β-Ga2O3 (C2/m), Ge on Ga's site next to interstitial O, charge 0, spin 1/2, on the Ga site with 4 O at a mean 1.84 Å, about C1 symmetry, nucleus: Ga with 6 O at 1.94 to 2.10 Å, 2.9 Å from the atom with the most spin | DFT-HSE06 (remark: this charge is never the stable one) | nuclear quadrupole coupling constant (NQCC) of gallium-69 12.2 MHz | asymmetry parameter η 0.86 | N↑ − N↓ in the atom's Voronoi cell -0.004 electrons | spin-up minus spin-down s occupation in the atom's PAW sphere -0.002 electrons | integrated p spin density inside the atomic PAW sphere -0.003 electrons | atomic d spin population ρd (PAW sphere) -0.001 electrons
wurtzite GaN (P63mc), Ca on Ga's site next to F on N's site, charge 0, spin 1/2, about C1 symmetry, nucleus: Ga with 3 N at 1.96 Å, with the most spin | r2SCAN on HSE06 geometries (remark: this charge is never the stable one) | nuclear quadrupole coupling constant (NQCC) of gallium-69 22.8 MHz | N↑ − N↓ in the atom's Voronoi cell 0.403 electrons